Computed values

Crystal  Symmetry  Functional  Result
Ag3Ca3Sb2As  P-62m  r2SCAN  Ca 3d PDOS at EF (states/eV/Ca atom) 0.002; Ag 4d PDOS at EF (states/eV/Ag atom) 0.001; Sb 5s PDOS at EF (states/eV/Sb atom) 0.00; Sb 5p PDOS at EF (states/eV/Sb atom) 0.004; As 4s PDOS at EF (states/eV/As atom) 0.002; As 4p PDOS at EF (states/eV/As atom) 0.010
CoCrAs2  Pmn21  r2SCAN  Cr 3d PDOS at EF (states/eV/Cr atom) 0.41; Co 3d PDOS at EF (states/eV/Co atom) 0.51; As 4s PDOS at EF (states/eV/As atom) 0.030; As 4p PDOS at EF (states/eV/As atom) 0.26
Sr5LaMg6  Immm  r2SCAN  Sr 4d PDOS at EF (states/eV/Sr atom) 0.94; La 5d PDOS at EF (states/eV/La atom) 1.90; La 4f PDOS at EF (states/eV/La atom) 0.15
Ag3RuY10  P63/mmc  r2SCAN  Y 4d PDOS at EF (states/eV/Y atom) 0.94; Ru 4d PDOS at EF (states/eV/Ru atom) 0.32; Ag 4d PDOS at EF (states/eV/Ag atom) 0.040
Cu4La3P4F2  I4/mmm  r2SCAN  La 5d PDOS at EF (states/eV/La atom) 0.12; La 4f PDOS at EF (states/eV/La atom) 0.060; Cu 3d PDOS at EF (states/eV/Cu atom) 0.11; P 3p PDOS at EF (states/eV/P atom) 0.28; F 2p PDOS at EF (states/eV/F atom) 0.006
Pd9BaGe2  I41/amd  r2SCAN  Ba 5d PDOS at EF (states/eV/Ba atom) 0.20; Pd 4d PDOS at EF (states/eV/Pd atom) 0.25; Ge 4s PDOS at EF (states/eV/Ge atom) 0.097; Ge 4p PDOS at EF (states/eV/Ge atom) 0.29
Hf2PtGe2  C2/m  r2SCAN  Hf 5d PDOS at EF (states/eV/Hf atom) 0.50; Pt 5d PDOS at EF (states/eV/Pt atom) 0.14; Ge 4s PDOS at EF (states/eV/Ge atom) 0.011; Ge 4p PDOS at EF (states/eV/Ge atom) 0.094
IrY2Si3  P63/mmc  r2SCAN  Y 4d PDOS at EF (states/eV/Y atom) 0.31; Ir 5d PDOS at EF (states/eV/Ir atom) 0.26; Si 3p PDOS at EF (states/eV/Si atom) 0.14